Relaxed structures from a DFT study of these cases:
- an N vacancy with added H near the interface of SiO2 on the polar faces of Al0.25Ga0.75N
- an N vacancy near the interface of SiO2 on the polar faces of Al0.25Ga0.75N

They can include metastable forms and reference structures, such as a clean host or a free molecule. Learned potentials proposed many of the starting structures, and made any amorphous part.

A periodic cell (Al20Ga59H7N74O73Si33, charge +1, net moment 1 μB), relaxed in r2SCAN:
266
Lattice="11.4786 0 0 -0.4415 11.4701 0 0.8757 -0.6175 24.9292" pbc="T T T"
N 2.278 8.818 0.433
N 8.469 7.159 0.5
N 4.593 11.038 0.571
N 9.376 4.137 0.67
N 6.217 4.873 0.733
N 3.271 5.697 0.705
N 0.134 6.428 0.685
N 5.399 7.907 0.672
N 1.853 0.395 0.849
N 1.008 3.375 0.832
N 10.73 9.541 0.829
N 7.753 10.301 0.83
N 10.347 1.115 0.917
N 7.195 1.882 0.85
N 4.104 2.676 0.941
Ga 8.004 5.383 1.241
Ga 1.895 7.009 1.245
Ga 10.268 7.691 1.218
Ga 4.069 9.274 1.197
Ga 6.762 0.065 1.328
Ga 3.716 0.827 1.29
Ga 11.127 4.679 1.315
Ga 7.189 8.494 1.295
Al 1.027 10.045 1.259
Al 0.567 1.637 1.439
Ga 8.982 2.372 1.383
Ga 2.759 3.956 1.408
Al 4.994 6.151 1.363
Al 9.458 10.835 1.411
Ga 5.882 3.148 1.48
N 7.998 5.424 3.23
N 1.942 6.989 3.242
N 10.243 7.698 3.2
N 7.122 8.463 3.243
N 4.073 9.202 3.209
N 1.071 9.962 3.186
N 6.737 0.07 3.283
N 3.693 0.833 3.271
N 0.596 1.625 3.307
N 8.934 2.387 3.329
N 2.778 3.977 3.346
N 11.137 4.669 3.266
N 4.974 6.194 3.27
N 9.409 10.774 3.288
N 5.875 3.184 3.395
Ga 0.135 6.458 3.849
Al 5.388 7.964 3.848
Ga 10.747 9.482 3.831
Ga 1.917 0.307 3.854
Ga 10.285 1.109 3.893
Ga 7.171 1.855 3.948
Ga 4.091 2.634 3.925
Ga 1.002 3.42 3.921
Ga 9.357 4.188 3.901
Al 6.285 4.948 3.907
Al 3.229 5.724 3.895
Ga 8.476 7.197 3.862
Al 2.349 8.735 3.86
Ga 7.622 10.254 3.882
Ga 4.538 10.997 3.891
N 1.9 0.317 5.813
N 10.268 1.101 5.83
N 6.284 4.936 5.81
N 3.193 5.727 5.811
N 0.152 6.426 5.834
N 8.472 7.216 5.817
N 5.371 8 5.77
N 2.365 8.709 5.805
N 10.727 9.491 5.789
N 7.571 10.288 5.842
N 7.144 1.817 5.891
N 4.08 2.624 5.872
N 0.965 3.431 5.856
N 9.401 4.194 5.853
N 4.556 10.979 5.87
Ga 3.669 0.822 6.45
Ga 0.565 1.613 6.417
Ga 8.929 2.382 6.433
Al 11.142 4.67 6.423
Al 1.889 6.952 6.409
Ga 10.252 7.707 6.398
Al 4.101 9.23 6.426
Ga 1.01 10.002 6.41
Ga 9.374 10.771 6.389
Al 6.72 0.066 6.452
Ga 5.853 3.156 6.502
Ga 2.751 3.923 6.451
Ga 8.036 5.436 6.495
Ga 4.976 6.214 6.479
Ga 7.139 8.485 6.462
N 11.136 4.639 8.312
N 1.891 6.932 8.342
N 10.206 7.722 8.343
N 9.357 10.768 8.325
N 6.699 0.082 8.359
N 3.642 0.851 8.423
N 0.591 1.577 8.355
N 8.915 2.37 8.359
N 2.788 3.869 8.402
N 7.092 8.461 8.432
N 4.131 9.209 8.374
N 1.003 10.055 8.406
N 5.818 3.184 8.477
N 7.986 5.414 8.455
N 5.029 6.208 8.479
Al 1.898 0.373 8.939
Ga 10.257 1.094 8.915
Ga 11.525 6.433 8.894
Ga 2.337 8.734 8.875
Ga 10.651 9.495 8.938
Ga 7.164 1.856 9.043
Al 4.08 2.619 9.011
Ga 0.99 3.377 9.008
Ga 9.367 4.145 9.003
Ga 3.258 5.635 9.014
Ga 7.587 10.271 8.98
Ga 4.524 11.025 8.979
Al 6.283 4.915 9.14
Ga 8.456 7.206 9.075
Al 5.396 7.964 9.106
N 1.855 0.369 10.833
N 10.241 1.116 10.822
N 11.565 6.476 10.815
N 4.053 2.62 10.868
N 9.39 4.1 10.925
N 2.289 8.7 10.913
N 10.66 9.518 10.926
N 7.614 10.287 10.886
N 7.225 1.847 10.99
N 0.956 3.304 10.957
N 3.175 5.703 11.004
N 8.478 7.216 11.026
O 4.477 10.899 11.021
N 6.28 4.909 11.118
Al 1.816 6.904 11.075
N 5.318 8.032 11.078
Ga 0.95 10.065 11.136
Ga 9.362 10.833 11.443
Al 0.487 1.535 11.476
Al 8.986 2.366 11.525
Ga 11.161 4.662 11.509
Ga 5.809 3.046 11.602
Ga 7.179 8.53 11.629
Al 3.975 9.242 11.585
Ga 2.713 3.861 11.663
Ga 8.129 5.394 11.693
Ga 10.265 7.709 11.696
Ga 3.57 0.952 11.761
Ga 4.939 6.191 11.807
Ga 6.901 0.147 11.883
O 11.697 0.959 13.097
H 2.231 8.704 13.127
O 5.478 2.097 13.178
O 9.279 2.152 13.225
H 2.744 3.858 13.185
O 11.415 5.197 13.224
H 10.52 7.911 13.198
O 2.989 9.267 13.33
O 8.739 5.351 13.398
O 7.345 8.983 13.409
O 4.912 6.287 13.644
O 9.04 11.074 13.604
Si 7.411 10.534 13.822
Si 10.302 1.108 13.899
Si 10.137 5.283 14.199
Si 5.364 2.501 14.734
O 6.482 3.666 14.934
O 4.325 10.481 14.961
O 3.839 2.9 15.073
Si 4.324 6.384 15.143
Si 3.233 9.327 15.055
O 10.245 4.011 15.191
O 10.209 6.573 15.217
O 3.046 5.374 15.29
O 6.904 10.776 15.338
O 10.701 1.472 15.421
O 3.718 7.873 15.388
O 1.258 3.285 15.64
O 5.738 1.304 15.756
Si 2.766 3.857 15.813
Si 5.879 -0.277 15.918
O 1.901 9.621 15.891
Si 11.173 2.958 15.96
O 7.964 5.552 16.072
Si 7.314 4.062 16.259
O 5.353 6.292 16.406
Si 9.112 6.682 16.389
O 8.699 8.261 16.57
O 10.924 9.727 16.691
O 8.337 2.918 16.766
Si 0.957 9.454 17.238
O 3.104 3.846 17.374
Si 9.483 9.418 17.406
O 5.086 10.663 17.387
O 10.81 3.023 17.547
O 6.222 4.131 17.466
O 8.532 10.712 17.679
Si 5.794 5.643 17.848
O 9.669 6.259 17.851
O 1.079 7.989 17.954
Si 9.276 2.917 18.105
O 1.437 10.596 18.292
O 7.098 6.252 18.639
Si 3.212 4.647 18.758
O 4.516 5.618 18.821
O 9.101 1.555 18.935
O 1.922 5.606 18.926
O 9.936 8.949 18.894
Si 5.45 -0.366 18.96
Si 8.524 0.058 19.04
Si 8.63 5.763 19.001
O 4.481 0.929 19.102
O 8.817 4.15 19.065
O 6.946 0.111 19.282
Si 1.461 7.109 19.294
Si 1.706 -0.33 19.827
O 3.386 3.46 19.82
O 4.522 9.79 19.794
O 2.109 1.22 20.018
O 2.705 7.871 19.982
Si 3.595 1.889 20.093
O 11.709 6.899 20.348
Si 10.004 9.843 20.254
O 8.677 10.747 20.331
O 11.219 10.899 20.267
O 9.063 6.444 20.389
Si 3.342 9.157 20.726
O 2.208 10.306 20.835
Si 10.322 7.121 21.144
O 10.144 8.712 21.375
O 4.377 1.917 21.498
O 5.774 -0.267 22.077
O 3.675 8.68 22.25
Si 5.25 1.152 22.596
O 10.205 6.469 22.659
O 6.161 8.612 23.141
O 5.34 4.159 23.224
O 1.577 7.288 23.206
O 11.493 4.22 23.276
O 2.742 4.684 23.325
O 6.451 1.916 23.38
O 10.162 1.889 23.372
O 8.778 4.101 23.36
O 7.41 6.233 23.386
O 1.528 0.859 23.476
O 4.679 6.586 23.518
Si 2.702 8.368 23.533
Ga 6 10.347 23.51
O 8.184 -0.582 23.554
O 8.731 8.308 23.552
O 10.32 10.332 23.619
O 4.11 0.644 23.717
Ga 7.016 3.706 23.712
Ga 1.173 5.554 23.654
Si 8.967 6.725 23.688
O 1.988 9.842 23.66
Si 10.197 3.436 23.779
Si 4.192 5.055 23.828
Si 6.151 7.21 23.819
Ga 11.262 0.577 23.862
Si 2.699 -0.072 24.014
Si 8.844 9.836 23.987
H 1.912 2.748 24.735
H 11.551 9.015 24.736
H 8.028 1.239 24.753
H 5.072 2.106 24.857

A periodic cell (Al20Ga59H7N74O73Si33, charge +1, net moment 1 μB), relaxed in r2SCAN:
266
Lattice="11.4786 0 0 -0.4415 11.4701 0 0.8757 -0.6175 24.9292" pbc="T T T"
N 2.273 8.808 0.433
N 8.466 7.148 0.494
N 4.591 11.027 0.573
N 9.372 4.125 0.671
N 6.215 4.86 0.735
N 3.269 5.684 0.702
N 0.132 6.415 0.682
N 5.396 7.894 0.67
N 1.004 3.361 0.834
N 10.725 9.528 0.83
N 7.747 10.288 0.831
N 1.846 0.382 0.853
N 10.343 1.106 0.924
N 7.192 1.869 0.857
N 4.102 2.663 0.945
Ga 8.001 5.372 1.242
Ga 1.892 6.996 1.242
Ga 10.264 7.677 1.215
Ga 4.066 9.261 1.195
Ga 6.758 0.051 1.333
Ga 3.711 0.813 1.29
Ga 11.124 4.667 1.315
Ga 7.186 8.481 1.294
Al 1.021 10.032 1.26
Al 0.563 1.624 1.445
Ga 8.978 2.361 1.389
Ga 2.755 3.943 1.408
Al 4.991 6.137 1.361
Al 9.453 10.822 1.41
Ga 5.879 3.136 1.485
N 7.995 5.407 3.234
N 1.938 6.969 3.238
N 10.238 7.679 3.197
N 7.12 8.445 3.244
N 4.07 9.185 3.206
N 1.065 9.944 3.184
N 6.734 0.052 3.289
N 3.689 0.816 3.273
N 0.591 1.608 3.313
N 8.931 2.369 3.337
N 2.774 3.957 3.346
N 11.133 4.65 3.267
N 4.971 6.176 3.268
N 9.405 10.758 3.288
N 5.87 3.167 3.402
Ga 0.129 6.44 3.847
Al 5.386 7.945 3.845
Ga 10.741 9.462 3.829
Ga 1.913 0.289 3.854
Ga 10.281 1.089 3.899
Ga 4.085 2.615 3.929
Ga 0.998 3.402 3.927
Ga 9.355 4.171 3.905
Al 6.281 4.932 3.911
Al 3.226 5.704 3.891
Ga 8.474 7.181 3.866
Al 2.345 8.715 3.853
Ga 7.62 10.235 3.885
Ga 4.534 10.979 3.892
Ga 7.168 1.837 3.952
N 1.894 0.294 5.812
N 10.264 1.076 5.84
N 6.279 4.917 5.816
N 3.191 5.7 5.803
N 0.143 6.402 5.83
N 8.471 7.197 5.823
N 5.369 7.975 5.764
N 2.36 8.683 5.788
N 10.72 9.465 5.784
N 7.57 10.265 5.848
N 7.141 1.796 5.898
N 4.075 2.602 5.881
N 0.961 3.407 5.865
N 9.399 4.17 5.86
N 4.551 10.958 5.873
Ga 0.563 1.587 6.424
Ga 8.927 2.359 6.439
Al 11.139 4.65 6.432
Al 1.883 6.925 6.396
Ga 10.252 7.686 6.41
Al 4.094 9.201 6.417
Ga 1.006 9.972 6.401
Ga 9.375 10.742 6.398
Al 6.718 0.042 6.453
Ga 3.659 0.797 6.451
Ga 5.851 3.136 6.499
Ga 2.747 3.905 6.457
Ga 8.035 5.417 6.495
Ga 4.966 6.195 6.484
Ga 7.131 8.461 6.465
N 11.135 4.614 8.324
N 1.885 6.892 8.307
N 4.123 9.171 8.349
N 9.364 10.733 8.338
N 6.697 0.055 8.363
N 3.627 0.82 8.434
N 0.587 1.542 8.368
N 8.911 2.343 8.371
N 2.783 3.846 8.414
N 10.212 7.699 8.359
N 7.081 8.434 8.437
N 0.999 10.017 8.376
N 5.817 3.162 8.483
N 7.985 5.393 8.456
N 5.012 6.187 8.488
Al 1.878 0.309 8.934
Ga 10.251 1.062 8.921
Ga 0.065 6.412 8.911
Ga 2.325 8.689 8.872
Ga 7.16 1.828 9.037
Al 4.076 2.595 8.993
Ga 0.986 3.344 9.013
Ga 9.366 4.125 9.007
Ga 3.232 5.625 9.03
Ga 10.677 9.47 8.964
Ga 7.591 10.237 8.973
Ga 4.515 10.974 8.952
Al 6.279 4.907 9.124
Ga 8.455 7.189 9.076
Al 5.377 7.946 9.12
N 1.833 0.288 10.844
N 10.231 1.086 10.832
N 11.57 6.445 10.834
N 2.287 8.636 10.834
N 4.068 2.583 10.868
N 9.387 4.074 10.932
N 7.626 10.251 10.884
N 7.211 1.819 11.012
N 0.958 3.258 10.968
N 3.158 5.665 11.033
N 8.466 7.199 11.026
N 10.687 9.494 10.961
O 4.435 10.862 10.965
N 6.283 4.897 11.108
N 5.296 8.018 11.094
Al 1.811 6.889 11.189
Ga 1 9.963 11.279
Al 0.479 1.491 11.486
Al 8.99 2.343 11.536
Ga 5.822 3.057 11.517
Ga 11.164 4.632 11.515
Ga 9.376 10.796 11.455
Ga 3.539 0.828 11.564
Ga 7.154 8.499 11.642
Ga 2.705 3.826 11.677
Ga 8.138 5.382 11.694
Ga 10.255 7.681 11.705
Al 3.899 9.205 11.664
Ga 6.914 0.074 11.839
Ga 4.931 6.181 11.815
O 11.684 0.919 13.107
H 4.68 1.591 13.139
O 9.284 2.151 13.237
H 2.767 3.747 13.199
O 11.439 5.161 13.231
H 10.471 7.869 13.21
O 2.984 9.436 13.178
O 5.457 2.19 13.326
O 8.763 5.365 13.395
O 7.333 8.978 13.42
O 4.965 6.151 13.648
O 9.009 11.08 13.641
Si 7.384 10.527 13.839
Si 10.298 1.102 13.92
Si 10.16 5.298 14.199
Si 3.19 9.404 14.806
O 6.58 3.691 14.944
Si 5.396 2.61 14.953
O 4.21 10.65 14.997
Si 4.332 6.465 15.104
O 3.874 3.031 15.16
O 10.232 4.035 15.207
O 10.251 6.593 15.21
O 3.855 8.001 15.164
O 3.014 5.494 15.304
O 6.831 10.808 15.326
O 10.722 1.505 15.427
O 1.262 3.354 15.633
Si 2.741 3.985 15.843
O 1.902 9.555 15.787
Si 5.818 -0.253 15.95
O 5.748 1.362 15.887
Si 11.183 2.994 15.966
O 7.987 5.634 16.063
Si 7.38 4.143 16.281
O 5.321 6.371 16.408
Si 9.157 6.744 16.38
O 8.752 8.323 16.541
O 10.978 9.768 16.703
O 8.37 2.986 16.804
Si 1.034 9.448 17.17
O 3.073 3.941 17.398
O 6.227 4.204 17.43
Si 9.535 9.467 17.401
O 5.109 10.651 17.417
O 10.841 3.063 17.559
O 8.598 10.773 17.671
Si 5.795 5.717 17.833
O 9.69 6.308 17.846
O 1.111 7.992 17.931
Si 9.313 2.973 18.137
O 1.551 10.58 18.235
O 7.113 6.305 18.617
Si 3.238 4.696 18.799
O 4.541 5.669 18.836
O 9.933 8.958 18.89
Si 5.501 -0.368 18.983
Si 8.576 0.099 19.041
O 9.124 1.61 18.958
O 1.944 5.634 19.007
Si 8.644 5.827 18.999
O 4.549 0.942 19.125
O 8.848 4.214 19.083
O 7 0.114 19.286
Si 1.472 7.151 19.3
Si 1.776 -0.318 19.754
O 3.461 3.48 19.817
O 4.583 9.79 19.824
O 2.143 1.246 19.928
O 2.706 7.925 19.989
Si 3.63 1.901 20.082
Si 10.05 9.867 20.234
O 11.289 10.891 20.184
O 11.707 6.944 20.339
O 8.748 10.802 20.332
O 9.059 6.515 20.387
Si 3.373 9.191 20.737
O 2.272 10.375 20.819
Si 10.33 7.164 21.147
O 10.175 8.758 21.381
O 4.349 1.909 21.521
O 5.776 -0.266 22.08
O 3.678 8.698 22.263
Si 5.239 1.145 22.606
O 10.208 6.482 22.65
O 6.162 8.606 23.144
O 5.344 4.16 23.215
O 1.582 7.276 23.198
O 11.485 4.218 23.274
O 2.741 4.673 23.321
O 6.438 1.91 23.392
O 10.16 1.882 23.371
O 8.775 4.095 23.36
O 7.41 6.229 23.381
O 1.525 0.855 23.483
O 4.675 6.58 23.516
O 8.73 8.304 23.545
Si 2.698 8.364 23.534
Ga 5.997 10.34 23.512
O 10.318 10.328 23.635
O 7.74 10.884 23.556
O 4.108 0.621 23.728
Ga 7.013 3.698 23.714
Ga 1.174 5.544 23.651
Si 8.966 6.722 23.681
O 1.967 9.832 23.661
Si 10.193 3.429 23.78
Si 4.192 5.047 23.824
Si 6.149 7.202 23.817
Ga 11.259 0.574 23.87
Si 2.69 -0.084 24.018
Si 8.84 9.83 23.988
H 1.909 2.729 24.738
H 11.546 9.004 24.738
H 8.026 1.226 24.76
H 5.077 2.093 24.862

A periodic cell (Al20Ga59H7N74O73Si33, charge +1, net moment 1 μB), relaxed in r2SCAN:
266
Lattice="11.4786 0 0 -0.4415 11.4701 0 0.8757 -0.6175 24.9292" pbc="T T T"
N 2.265 8.818 0.43
N 8.461 7.162 0.488
N 4.586 11.039 0.565
N 9.365 4.137 0.668
N 6.21 4.874 0.729
N 3.264 5.696 0.698
N 0.124 6.425 0.681
N 5.393 7.908 0.665
N 0.998 3.373 0.832
N 10.717 9.542 0.825
N 7.744 10.301 0.821
N 1.839 0.394 0.854
N 10.337 1.117 0.918
N 7.187 1.882 0.852
N 4.097 2.677 0.943
Ga 7.995 5.386 1.237
Ga 1.886 7.006 1.237
Ga 10.258 7.691 1.21
Ga 4.061 9.274 1.187
Ga 6.753 0.063 1.324
Ga 3.707 0.827 1.283
Ga 11.117 4.678 1.312
Ga 7.182 8.495 1.286
Al 1.014 10.044 1.256
Al 0.555 1.637 1.442
Ga 8.972 2.373 1.385
Ga 2.749 3.956 1.403
Al 4.986 6.15 1.355
Al 9.446 10.836 1.407
Ga 5.874 3.15 1.481
N 7.989 5.421 3.23
N 1.932 6.983 3.232
N 10.232 7.696 3.193
N 7.115 8.462 3.236
N 4.064 9.2 3.201
N 1.057 9.96 3.18
N 6.728 0.068 3.283
N 3.685 0.833 3.269
N 0.582 1.625 3.31
N 8.925 2.384 3.333
N 2.768 3.972 3.342
N 11.126 4.664 3.265
N 4.967 6.189 3.263
N 9.398 10.775 3.286
N 5.866 3.182 3.397
Ga 1.907 0.305 3.843
Ga 0.122 6.455 3.84
Al 5.381 7.959 3.835
Al 2.337 8.731 3.844
Ga 10.733 9.479 3.827
Ga 10.274 1.106 3.9
Ga 7.162 1.853 3.948
Ga 4.082 2.633 3.926
Ga 0.994 3.419 3.923
Ga 9.348 4.186 3.903
Al 6.276 4.945 3.91
Al 3.221 5.719 3.885
Ga 8.467 7.196 3.859
Ga 7.613 10.251 3.88
Ga 4.528 10.995 3.887
N 1.888 0.315 5.801
N 10.257 1.097 5.844
N 6.274 4.928 5.819
N 3.186 5.718 5.797
N 0.136 6.42 5.821
N 8.463 7.214 5.815
N 5.365 7.988 5.751
N 2.349 8.702 5.777
N 10.714 9.487 5.784
N 7.562 10.283 5.842
N 7.135 1.815 5.893
N 4.074 2.624 5.879
N 0.959 3.427 5.861
N 9.393 4.188 5.859
N 4.544 10.977 5.875
Al 6.718 0.065 6.448
Ga 3.647 0.825 6.438
Ga 0.561 1.607 6.416
Ga 8.914 2.381 6.444
Al 11.135 4.669 6.425
Al 1.876 6.943 6.384
Ga 10.243 7.703 6.398
Al 4.086 9.209 6.394
Ga 1.002 9.998 6.394
Ga 9.363 10.761 6.398
Ga 5.848 3.148 6.516
Ga 2.745 3.924 6.457
Ga 8.029 5.436 6.495
Ga 4.961 6.209 6.478
Ga 7.124 8.479 6.46
N 11.133 4.637 8.316
N 1.879 6.914 8.294
N 10.202 7.718 8.345
N 4.113 9.176 8.322
N 9.348 10.757 8.341
N 6.687 0.08 8.36
N 3.619 0.849 8.428
N 0.593 1.567 8.361
N 8.894 2.367 8.379
N 2.784 3.866 8.416
N 7.069 8.45 8.426
N 1 10.053 8.373
N 5.816 3.17 8.506
N 7.982 5.414 8.458
N 5.006 6.199 8.479
Ga 4.492 10.988 8.847
Ga 10.255 1.095 8.886
Ga 0.059 6.439 8.896
Ga 2.315 8.709 8.854
Ga 10.675 9.488 8.935
Al 1.881 0.344 8.954
Al 4.072 2.615 9.02
Ga 0.985 3.37 9.007
Ga 9.366 4.152 9.002
Ga 3.226 5.649 9.026
Ga 7.561 10.252 9.003
Ga 7.155 1.829 9.099
Al 6.277 4.923 9.129
Ga 8.446 7.214 9.08
Al 5.372 7.955 9.11
N 10.245 1.118 10.8
N 11.564 6.49 10.816
N 2.267 8.67 10.813
N 1.85 0.338 10.874
N 4.056 2.629 10.899
N 9.422 4.122 10.934
N 10.681 9.525 10.927
N 7.561 10.276 10.901
O 4.468 10.752 10.921
N 0.953 3.29 10.961
N 3.149 5.707 11.03
N 8.46 7.225 11.029
N 7.257 1.939 11.061
N 6.283 4.94 11.101
N 5.292 8.014 11.08
H 5.447 10.808 11.075
Al 1.797 6.926 11.188
Ga 0.986 10.008 11.249
Ga 9.304 10.808 11.272
Al 0.47 1.522 11.485
Al 9.038 2.395 11.481
Ga 11.186 4.688 11.497
Ga 5.807 3.116 11.554
Ga 7.148 8.559 11.634
Ga 2.687 3.885 11.679
Ga 8.137 5.413 11.69
Ga 10.243 7.724 11.693
Al 3.872 9.114 11.683
Ga 3.502 0.986 11.773
Ga 4.941 6.199 11.81
Ga 7.157 0.849 12.701
O 11.604 1.017 13.111
O 9.06 1.905 13.209
O 5.681 2.069 13.221
H 2.717 3.802 13.199
O 11.462 5.219 13.213
H 10.468 7.903 13.199
O 2.992 9.29 13.199
O 8.776 5.332 13.387
O 7.274 9.004 13.42
O 4.989 6.172 13.641
O 9.09 10.965 13.934
Si 10.246 1.013 13.978
Si 7.485 10.465 14.019
Si 10.179 5.293 14.184
Si 5.422 2.479 14.806
Si 3.189 9.306 14.827
O 3.885 2.88 15.034
O 6.519 3.656 14.967
O 4.238 10.53 14.973
O 10.275 3.978 15.121
Si 4.352 6.395 15.112
O 10.25 6.558 15.222
O 3.077 5.367 15.268
O 3.795 7.897 15.252
O 10.684 1.491 15.452
O 6.833 10.594 15.491
O 1.296 3.274 15.63
O 5.812 1.252 15.769
Si 2.807 3.854 15.791
O 1.891 9.528 15.779
Si 5.803 -0.354 15.964
Si 11.203 2.97 15.952
O 7.987 5.573 16.056
Si 7.351 4.088 16.282
O 5.352 6.3 16.407
Si 9.141 6.695 16.38
O 8.735 8.275 16.53
O 10.968 9.719 16.689
O 8.377 2.944 16.769
Si 1.024 9.422 17.16
O 3.169 3.833 17.347
Si 9.527 9.419 17.385
O 4.982 10.638 17.435
O 10.841 3.073 17.538
O 6.254 4.151 17.479
O 8.61 10.737 17.656
Si 5.806 5.665 17.847
O 9.684 6.268 17.844
O 1.111 7.975 17.934
Si 9.311 2.939 18.111
O 1.531 10.57 18.212
O 7.114 6.274 18.632
Si 3.236 4.636 18.74
O 4.534 5.614 18.827
O 9.128 1.569 18.927
O 1.94 5.589 18.891
O 9.915 8.907 18.876
Si 5.469 -0.388 18.998
Si 8.568 0.06 19.016
Si 8.645 5.784 19
O 8.84 4.169 19.069
O 6.988 0.073 19.233
O 4.543 0.932 19.171
Si 1.484 7.095 19.27
Si 1.748 -0.357 19.739
O 3.394 3.451 19.805
O 4.565 9.77 19.846
O 2.126 1.198 19.956
O 2.729 7.842 19.979
Si 3.598 1.883 20.104
O 11.25 10.875 20.144
Si 10.032 9.828 20.212
O 11.73 6.879 20.328
O 8.719 10.752 20.313
O 9.078 6.464 20.387
Si 3.349 9.136 20.724
O 2.212 10.286 20.79
Si 10.351 7.126 21.134
O 10.199 8.722 21.357
O 4.315 1.931 21.545
O 5.771 -0.243 22.069
O 3.66 8.681 22.259
Si 5.228 1.161 22.608
O 10.214 6.476 22.652
O 6.157 8.62 23.138
O 5.339 4.172 23.21
O 1.558 7.289 23.207
O 11.486 4.216 23.274
O 2.736 4.69 23.317
O 6.429 1.924 23.392
O 10.151 1.889 23.371
O 8.771 4.103 23.355
O 7.409 6.243 23.376
O 8.177 -0.575 23.548
O 1.524 0.867 23.481
O 4.675 6.591 23.515
O 8.735 8.316 23.53
Si 2.682 8.37 23.535
Ga 5.992 10.356 23.498
Ga 1.163 5.552 23.649
O 10.315 10.34 23.616
O 4.109 0.622 23.736
Ga 7.008 3.712 23.71
Si 8.967 6.734 23.673
O 1.964 9.844 23.659
Si 10.187 3.437 23.777
Si 4.187 5.06 23.819
Si 6.147 7.215 23.811
Ga 11.256 0.583 23.862
Si 2.686 -0.075 24.02
Si 8.838 9.842 23.977
H 1.901 2.742 24.735
H 11.538 9.017 24.733
H 8.022 1.241 24.756
H 5.074 2.109 24.859
